Simulation summary

[r2SCAN + SOC] BaSrGe (No. 62) (remark: The undoped crystal's own electrons and holes change the coefficient by 10 μV/K or more up to 10¹⁸ per cm³ at 300 K, up to 10¹⁹ at 600 K and up to 10²⁰ at 900 K, and the second set's often at heavier doping and lower temperature too. Those values, of which some even have their sign reversed, hang on the gap, and on giving electrons and holes the same relaxation time. r2SCAN usually makes a gap too narrow. HSE06 gives these bands a gap of 0.36 eV): undoped conductivity over relaxation time (300 K) = 0.030 ×10¹⁸ per Ω m s, undoped conductivity over relaxation time (600 K) = 0.46 ×10¹⁸ per Ω m s, undoped conductivity over relaxation time (900 K) = 1.4 ×10¹⁸ per Ω m s